Compound, System, Functional, Remark, Result
CF₂C(O)CHC(CF₃)O* → CF₃C(O)CHC(CF)O* + F* step on the (101) face of Al/Cu-terminated θ-CuAl₂, -, r2SCAN+rVV10//rev-vdW-DF2, the same calculation in rev-vdW-DF2 missed its lab check; the saddle has no imaginary mode on a rigid slab, activation energy from the adsorbed reactant 0.23 eV
reaction acac* → CH3C(O)CHC(CH2)O* + H* on Al/Cu-terminated η2-CuAl(001) (axes b < c < a), acac: acetylacetonate, optB88-vdW//rev-vdW-DF2, the same calculation in rev-vdW-DF2 missed its lab check, activation energy from the adsorbed reactant 0.71 eV
Ir(hfac)(CO)₂* → Ir(CF₃C(O)CC(CF₃)O)(CO)₂* + H* on Ir(211) with 2.2 Si atoms nm⁻² preadsorbed, "1.82 nm² cell, hfac: hexafluoroacetylacetonate", optB88-vdW//rev-vdW-DF2, the same calculation in rev-vdW-DF2 missed its lab check on clean surfaces' barriers, activation energy from the adsorbed reactant 0.90 eV; transition-state energy referenced to the vapor-phase reactant -2.51 eV
the reaction MoF6* → MoF5* + F* on Si-terminated tetragonal MoSi2(112) precovered with 3.2 N(CH3)2 per nm², 1.24 nm² cell, rev-vdW-DF2, this method missed its lab check on clean surfaces' barriers; the saddle is mainly another motion than the bond's breaking, activation energy from the adsorbed reactant 0.49 eV
reaction Mo(CH2CHCH2)Cp(CO)2* → Mo(cyclo[CCHCHCHCH])(CH2CHCH2)(CO)2* + H* on Mo(110) precovered with 4.6 O per nm², surface cell area 1.75 nm², RPBE//rev-vdW-DF2, "the barrier may be too high, as the path starts above the reactants' lowest state", "activation energy from the adsorbed reactant 1.97 eV; ΔΔE_TS (covered − clean, each vs. gas phase) 1.27 eV"
CH₃CH₂CH₂* → CH₃CHCH₂* + H* on Al/Ru-terminated RuAl(110), -, r2SCAN+rVV10//rev-vdW-DF2, the same calculation in rev-vdW-DF2 missed its lab check; the slab's lower magnetic state isn't used, activation energy from the adsorbed reactant 0.08 eV
the reaction Ti(CH3)2* → Ti(CH3)* + CH3* on Si/Ti-terminated Ti5Si3(0001), -, r2SCAN+rVV10//rev-vdW-DF2, "the same calculation in rev-vdW-DF2 missed its lab check; run without spin, with rev-vdW-DF2's change with spin added; the program warned about an electronic state", activation energy from the adsorbed reactant 0.70 eV
dissociation of adsorbed CH₃CH₂I into adsorbed CH₃CHI and H on CO-precovered Rh(111) (9.9 CO per nm²), surface cell area 1.01 nm², RPBE//rev-vdW-DF2, "the reactant is unbound in this method, so this means little", activation energy from the adsorbed reactant 1.79 eV